At the DFT (r2SCAN) level, monoclinic VMoSi3Ge [Cm, #8] ((100) in-plane biaxial strain of +4.5%) shows an average volume per atom of 14.4 Å³ per atom.
At the hybrid DFT (HSE06) level, tetragonal Pt5AgSi [P4/mmm, #123] shows an average volume per atom of 15.6 Å³ per atom.
At the hybrid DFT (HSE06) level, rhombohedral NaF3 [R-3m, #166] shows an average volume per atom of 12.1 Å³ per atom.
At the hybrid DFT (HSE06) level, VO2F [Imma] shows an average volume per atom of 12.2 Å³ per atom.
At the r2SCAN+D3(BJ) level, Cs2ThBr2Cl3I [Fmm2] shows an average volume per atom of 38.6 Å³ per atom.
At the DFT-PBEsol level, tetragonal YGaN2 [P-4m2, #115] shows an average volume per atom of 14.5 Å³ per atom.
According to SCAN, orthorhombic CaPdRuSiGe [C2221, #20] has an average volume per atom of 17.3 Å³ per atom.
At the DFT-PBEsol level, cubic KBaYWO6 [F-43m, #216] shows an average volume per atom of 14.3 Å³ per atom.